formula & system & method & remark & isotropic hyperfine coupling constant of ¹⁷⁷Hf [MHz] & ¹⁷⁷Hf anisotropic hyperfine parameter b (A∥ = a + 2b) [MHz] \\
\hline
monoclinic HfO2 & oxygen–zirconium complex (O(i)–Zr(Hf)), charge -1, spin 1/2, about C1 symmetry, nucleus: Hf with 7 O at 2.05 to 2.24 Å, 3.18 Å from the atom with the most spin & PBEsol on HSE06 geometries & this charge is never the stable one; the isotropic part lacks core polarization & -9.63 & -0.32 \\